Calculated properties

* CaAu3Sb2 (space group #71): DFT-r2SCAN colour CIELAB (L*) 84, colour CIELAB (a*) -2, colour CIELAB (b*) 7, colour CIELAB (C*) 8